formula & case & method & remark & result \\
\hline
formation of cyclo[CCCH₂CHCHCCHCH]* and H* from cyclo[CCCH₂CHCHCCH₂CH]* on the Rh(111) facet & - & r2SCAN+rVV10//rev-vdW-DF2 & the same calculation in rev-vdW-DF2 missed its lab check; the slab's lower magnetic state isn't used & activation barrier from the adsorbed reactant 0.49 eV \\
a-InGaZnO₄ at a low density of 4.75 g/cm³ & Zn atom (bonded to 4 O at 1.90 to 2.09 Å), non-defective cell, melt-quench realization 2 & HSE06 on r2SCAN geometries & such values missed their lab check; a learned potential made the glass & quadrupole coupling C_Q of ⁶⁷Zn 23.0 MHz \\
the aqueous equilibrium [Zr(OH)4(H2O)2] + HNO2 ⇌ [Zr(NO2)(OH)3(H2O)2] + H2O & ligand, in any protonation state: nitrite & ωB97M-V/SMD//B3LYP-D4 with 12 explicit outer waters plus a DLPNO-CCSD(T) correction found without them & not checked against measurements, and ωB97M-V/SMD's mean absolute error on binding constants is 1.8 log units & log10 of the equilibrium constant at 25 °C 4.0 \\
gas-phase dissociative electron attachment e⁻ + Se(NMe2)(OH) → Se(NMe2) + OH⁻ & - & B2GP-PLYP-D3(BJ)//ωB97X-D3(BJ) & not checked against measurements & thermochemical threshold energy at 0 K 0.78 eV \\
EI fragmentation BrF + e⁻ → F⁺ + Br + 2e⁻ in the gas phase & - & CCSD(T)//ωB97X-D3(BJ) & not checked against measurements & thermochemical threshold energy at 0 K 19.82 eV \\
gas-phase ligand exchange between RhCl₃ and Al(CH₃)₃ to form Rh(CH₃)Cl₂ and Al(CH₃)₂Cl & - & collision theory for hard spheres 5 Å across & not checked against measurements; no saddle was found, and the real rate may be far lower; needs a change of spin, so may be far slower; the pair may be trapped as a complex & log10 of an upper bound on the rate constant in cm³ molecule⁻¹ s⁻¹ (100 °C, singlet path, high-pressure limit) -9.5; log10 of an upper bound on the rate constant in cm³ molecule⁻¹ s⁻¹ (200 °C, singlet path, high-pressure limit) -9.5; log10 of an upper bound on the rate constant in cm³ molecule⁻¹ s⁻¹ (300 °C, singlet path, high-pressure limit) -9.4; log10 of an upper bound on the rate constant in cm³ molecule⁻¹ s⁻¹ (400 °C, singlet path, high-pressure limit) -9.4 \\
[In(H₂O)₆]^3+ + N₂H₄ <=> [In(N₂H₅)(OH)(H₂O)₄]^3+ + H₂O (aqueous) & ligand, in any protonation state: hydrazine & ωB97M-V/SMD//B3LYP-D4 with 12 explicit outer waters & this method missed its lab check; the method's mean absolute error on like measurements is 1.8 log units & log10 of the binding constant at 25 °C 1.7; standard Gibbs energy of reaction at 25 °C -9.9 kJ/mol \\
a 5-atom Au cluster on bare cubic TaN(100), distorted & unreacted with the surface & DFT-PBEsol & the same calculation in r2SCAN+rVV10 missed its lab check; the thin slab's layers came apart, and that gain counts as binding; a larger cell may hold a lower, longer shape; a soft, vacancy-free slab, unlike the real crystal & energy of the heaped or upright form less the flat-lying form 0.32 eV \\
bare (10-10) surface of wurtzite ZnO & reaction ZnCl2(PMe3)* + PMe3(g) → ZnCl2(PMe3)2* at a top Zn atom (originally bonded to 3 O), lateral cell area of 1.34 nm² & RPBE//r2SCAN+rVV10 & not checked against measurements; a state may be metastable & reaction energy of the ligand's uptake -0.12 eV \\
silicon (amorphous, hydrogenated, 10 at.% H, cell formula H₁₂Si₁₀₈) & reaction Si-Si + NH3 → Si-NH2 + H-Si of one molecule with one Si-Si bond, one typical site, d(Si–Si) = 2.37 Å, attacked Si bound to 4 Si, leaving Si to 4 Si, ∠(attacked–leaving–neighbor) = 90°, 96°, 116° & PBE0-D3(BJ) on r2SCAN+rVV10 geometries & not checked against measurements; a learned potential made the glass; other bonds change too; some cells of the glass have a lower form & energy of the molecule beside the bond before it reacts (relative to the free gas and the empty glass) 1.71 eV \\
In-Ga-Zn oxide (amorphous, 1:1:2 metal atomic ratio) & O vacancy (charge +1; the missing O was bonded to 2 Ga and 1 Zn; nearest metals Ga at 1.5 Å, Ga at 1.8 Å, Zn at 2.0 Å, In at 3.2 Å and Zn at 3.2 Å) & HSE06 on r2SCAN geometries & not checked against measurements; a learned potential made the glass; the structure isn't a minimum in HSE06; this form is never the stable one in HSE06 & standard deviation of the whole ESR pattern from In, Ga and H hyperfine splittings 50.6 mT; standard deviation of the whole ESR pattern from In, Ga and H hyperfine splittings (without the nucleus that adds most) 17.2 mT; participation ratio of the spin (as a share of a cell of about 160 atoms) 0.050 \\
amorphous SiO2 with 4.1 OH per nm² & reaction O-[C3H9Si]* + ZnEt2 → O-ZnEt* + [C3H9Si]Et (ZnEt2 = diethylzinc) at a full inhibitor layer of (dimethylamino)trimethylsilane (bound by SiMe3(NMe2) + H* → SiC3H9* + C2H7N; 2.8 per nm²), 1.45 nm² cell, gas at 10 Pa & transition-state theory on ωB97M-V//r2SCAN+rVV10 & not checked against measurements; one patch of a glass that a learned potential made; the slab has a lower form; with estimated vibrations & log10 of the net rate per site in s⁻¹, ignoring competing reactions (150 °C) -18.4; log10 of the net rate per site in s⁻¹, ignoring competing reactions (250 °C) -15.2; log10 of the net rate per site in s⁻¹, ignoring competing reactions (350 °C) -13.0 \\